Calculated properties

CaGa2Po4 (space group I422) was studied in TASK, where its calculated direct band gap equals 0.814 eV.